With OFR2, we obtain for AuPtCoMn (Pmmm) (remark: not the ground state; doubtful: the run may have ended in a false, metastable or unconverged electronic or spin state) a magnetic moment of 0.45 μB per atom.